| Formula | Space group | Theory | Result |
|---|---|---|---|
| BClO7Tm4 | P21/c, #14 | DFT-r2SCAN | chlorine 3p occupation number per atom 5.5; chlorine 3p band centre (filled states only, valence band top at zero) -1.92 eV |
| F4GdRb | P4/mmm, #123 | DFT-r2SCAN | rubidium 4p occupation number per atom 6.0; rubidium 4p band centre (filled states only, valence band top at zero) -7.11 eV; gadolinium 5d occupation number per atom 0.9; gadolinium 5d band centre (filled states only, valence band top at zero) -2.42 eV; gadolinium 4f occupation number per atom 7.1; gadolinium 4f band centre (filled states only, valence band top at zero) -1.13 eV |
| BaCdBi2 | I4/mmm | r²SCAN+rVV10 | bismuth 6p occupation number per atom 4.1; occupied Bi 6p band center relative to the Fermi level -2.02 eV |
| B4NiSm | I4/mmm, #139 | DFT-r2SCAN | samarium 5d occupation number per atom 2.0; occupied Sm 5d band center relative to the Fermi level -3.94 eV; nickel 3d occupation number per atom 8.7; occupied Ni 3d band center relative to the Fermi level -2.67 eV; boron 2p occupation number per atom 2.5; occupied B 2p band center relative to the Fermi level -4.76 eV |
| AgAu2Ba5 | I4/mcm, #140 | DFT-r2SCAN | barium 5p occupation number per atom 6.0; occupied Ba 5p band center relative to the Fermi level -14.59 eV; silver 4d occupation number per atom 9.9; occupied Ag 4d band center relative to the Fermi level -4.63 eV; gold 5d occupation number per atom 9.8; occupied Au 5d band center relative to the Fermi level -4.73 eV |
| Pd4Sb3Sr2Zn | P-4m2, #115 | DFT-r2SCAN | antimony 5p occupation number per atom 3.9; occupied Sb 5p band center relative to the Fermi level -3.24 eV |
| AsBaGaIr2 | I4mm, #107 | DFT-r2SCAN | barium 5p occupation number per atom 6.0; occupied Ba 5p band center relative to the Fermi level -13.83 eV; iridium 5d occupation number per atom 8.0; occupied Ir 5d band center relative to the Fermi level -2.99 eV; gallium 4s occupation number per atom 1.4; occupied Ga 4s band center relative to the Fermi level -6.64 eV |
| AuCaLaTe3 | Cmcm, #63 | r²SCAN+rVV10 | lanthanum 5d occupation number per atom 2.0; lanthanum 4f occupation number per atom 0.2; lanthanum 4f band centre (filled states only, valence band top at zero) -1.40 eV; gold 5d occupation number per atom 9.8; gold 5d band centre (filled states only, valence band top at zero) -4.14 eV; tellurium 5s occupation number per atom 1.8 |
| AuPS2 | Cm, #8 | r²SCAN+rVV10 | gold 5d occupation number per atom 9.4; gold 5d band centre (filled states only, valence band top at zero) -4.71 eV; phosphorus 3p occupation number per atom 3.2; sulfur 3p occupation number per atom 4.5; sulfur 3p band centre (filled states only, valence band top at zero) -2.92 eV |
| Be2F8LaRb | R-3, #148 | DFT-r2SCAN | rubidium 4p occupation number per atom 5.9; rubidium 4p band centre (filled states only, valence band top at zero) -6.43 eV; lanthanum 5d occupation number per atom 0.8; lanthanum 5d band centre (filled states only, valence band top at zero) -3.14 eV; lanthanum 4f occupation number per atom 0.2; lanthanum 4f band centre (filled states only, valence band top at zero) -2.28 eV |
| Ca2CuAuSb2 | Pm | DFT-r2SCAN | copper 3d occupation number per atom 9.8; occupied Cu 3d band center relative to the Fermi level -3.48 eV; gold 5d occupation number per atom 9.8; occupied Au 5d band center relative to the Fermi level -5.35 eV; antimony 5s occupation number per atom 1.8; occupied Sb 5s band center relative to the Fermi level -9.89 eV |
| AlInScY | P4mm, #99 | DFT-r2SCAN | yttrium 4d occupation number per atom 2.2; occupied Y 4d band center relative to the Fermi level -2.07 eV; scandium 3d occupation number per atom 1.9; occupied Sc 3d band center relative to the Fermi level -1.79 eV; indium 5s occupation number per atom 1.2; occupied In 5s band center relative to the Fermi level -6.10 eV |
| IrPdPt6 | P4/mmm | DFT-r2SCAN | iridium 5d occupation number per atom 7.9; occupied Ir 5d band center relative to the Fermi level -3.30 eV; palladium 4d occupation number per atom 9.2; occupied Pd 4d band center relative to the Fermi level -2.86 eV; platinum 5d occupation number per atom 8.9; occupied Pt 5d band center relative to the Fermi level -3.55 eV |
| CrRh6Ta | P4/mmm, #123 | DFT-r2SCAN | tantalum 5d occupation number per atom 3.7; occupied Ta 5d band center relative to the Fermi level -3.33 eV; chromium 3d occupation number per atom 4.9; occupied Cr 3d band center relative to the Fermi level -2.15 eV; rhodium 4d occupation number per atom 8.2; occupied Rh 4d band center relative to the Fermi level -3.00 eV |
| LaCoIr | C2/m | DFT-r2SCAN | iridium 5d occupation number per atom 8.0; occupied Ir 5d band center relative to the Fermi level -2.72 eV |
| BaAu5 | R32 | DFT-r2SCAN | barium 5p occupation number per atom 6.0; occupied Ba 5p band center relative to the Fermi level -13.13 eV; gold 5d occupation number per atom 9.8; occupied Au 5d band center relative to the Fermi level -3.86 eV |
| HfRuIrAl | F-43m | DFT-r2SCAN | hafnium 5d occupation number per atom 2.9; hafnium 5d band centre (filled states only, valence band top at zero) -3.69 eV; ruthenium 4d occupation number per atom 7.5; ruthenium 4d band centre (filled states only, valence band top at zero) -2.78 eV; iridium 5d occupation number per atom 8.0; iridium 5d band centre (filled states only, valence band top at zero) -3.73 eV |
| Co2Ge2Yb | I4/mmm, #139 | DFT-r2SCAN | ytterbium 5d occupation number per atom 2.0; occupied Yb 5d band center relative to the Fermi level -4.32 eV; ytterbium 4f occupation number per atom 13.7; occupied Yb 4f band center relative to the Fermi level -0.38 eV; cobalt 3d occupation number per atom 8.0; occupied Co 3d band center relative to the Fermi level -1.88 eV |
| Ca2Ir2Ni | Immm, #71 | DFT-r2SCAN | nickel 3d occupation number per atom 8.9; occupied Ni 3d band center relative to the Fermi level -1.43 eV; iridium 5d occupation number per atom 8.3; occupied Ir 5d band center relative to the Fermi level -2.96 eV |
| C12H12N2O2 | P21/c | r²SCAN+rVV10 | nitrogen 2p occupation number per atom 3.6; nitrogen 2p band centre (filled states only, valence band top at zero) -3.60 eV |
| Bi5Ca2In | Cmmm, #65 | r²SCAN+rVV10 | indium 5s occupation number per atom 1.5; occupied In 5s band center relative to the Fermi level -4.96 eV; indium 5p occupation number per atom 1.9; bismuth 6s occupation number per atom 1.9; occupied Bi 6s band center relative to the Fermi level -10.96 eV; bismuth 6p occupation number per atom 3.5 |
| FeNi2W | I4/mmm, #139 | DFT-r2SCAN | tungsten 5d occupation number per atom 5.1; occupied W 5d band center relative to the Fermi level -3.54 eV; iron 3d occupation number per atom 6.7; occupied Fe 3d band center relative to the Fermi level -3.10 eV; nickel 3d occupation number per atom 8.8; occupied Ni 3d band center relative to the Fermi level -2.62 eV |
| MnN6Ti5 | C2/m, #12 | DFT-r2SCAN | manganese 3d occupation number per atom 5.3; occupied Mn 3d band center relative to the Fermi level -3.09 eV; titanium 3d occupation number per atom 2.4; occupied Ti 3d band center relative to the Fermi level -4.07 eV; nitrogen 2p occupation number per atom 4.2; occupied N 2p band center relative to the Fermi level -5.29 eV |
| Pd2Pt3Ag | P-3m1 | DFT-r2SCAN | palladium 4d occupation number per atom 9.2; occupied Pd 4d band center relative to the Fermi level -2.62 eV; platinum 5d occupation number per atom 9.0; occupied Pt 5d band center relative to the Fermi level -3.09 eV; silver 4d occupation number per atom 9.8; occupied Ag 4d band center relative to the Fermi level -4.49 eV |
| C13H11CdNO7 | P-1, #2 | r²SCAN+rVV10 | nitrogen 2p occupation number per atom 3.2; nitrogen 2p band centre (filled states only, valence band top at zero) -6.93 eV; hydrogen 1s occupation number per atom 0.6; hydrogen 1s band centre (filled states only, valence band top at zero) -6.42 eV; cadmium 4d occupation number per atom 10; cadmium 4d band centre (filled states only, valence band top at zero) -6.28 eV |
| Cl8Co2RbRh | R-3, #148 | r²SCAN+U+rVV10 | rubidium 4p occupation number per atom 6.0; rubidium 4p band centre (filled states only, valence band top at zero) -9.13 eV; cobalt 3d occupation number per atom 7.2; cobalt 3d band centre (filled states only, valence band top at zero) -3.25 eV; rhodium 4d occupation number per atom 7.6; rhodium 4d band centre (filled states only, valence band top at zero) -2.16 eV |
| C15H13N5O | P-1 | r²SCAN+rVV10 | carbon 2p occupation number per atom 2.7; carbon 2p band centre (filled states only, valence band top at zero) -4.26 eV; hydrogen 1s occupation number per atom 0.6; hydrogen 1s band centre (filled states only, valence band top at zero) -5.69 eV; oxygen 2p occupation number per atom 4.6; oxygen 2p band centre (filled states only, valence band top at zero) -3.19 eV |
| Tl3RuO7 | Pbam | DFT-r2SCAN | oxygen 2p occupation number per atom 4.8; occupied O 2p band center relative to the Fermi level -3.19 eV |
| KO8P2Ru | P-1, #2 | DFT-r2SCAN | potassium 3p occupation number per atom 6.0; potassium 3p band centre (filled states only, valence band top at zero) -10.70 eV; ruthenium 4d occupation number per atom 5.6; ruthenium 4d band centre (filled states only, valence band top at zero) -4.29 eV; phosphorus 3p occupation number per atom 1.1; phosphorus 3p band centre (filled states only, valence band top at zero) -5.19 eV |
| C3SSe4Y8 | R-3m, #166 | DFT-r2SCAN | yttrium 4d occupation number per atom 1.9; carbon 2p occupation number per atom 3.4; occupied C 2p band center relative to the Fermi level -2.04 eV; selenium 4p occupation number per atom 4.7; occupied Se 4p band center relative to the Fermi level -4.28 eV; sulfur 3p occupation number per atom 4.6 |
| AsSb3 | R-3m, #166 | r²SCAN+rVV10 | arsenic 4p occupation number per atom 3.4; occupied As 4p band center relative to the Fermi level -3.45 eV |
| Br3HSr | Pna21, #33 | r²SCAN+rVV10 | hydrogen 1s occupation number per atom 0.6; hydrogen 1s band centre (filled states only, valence band top at zero) -5.21 eV; bromine 4p occupation number per atom 5.6; bromine 4p band centre (filled states only, valence band top at zero) -1.41 eV |